First-principles data

Q: What does r²SCAN+rVV10 give for di-sec-butylamine adsorbed on bare Cu(111) (adsorbed without dissociation, 0.67/nm²) (remark: this method missed its lab check)?
A: The E_ads (negative for stable adsorption) is -1.35 eV.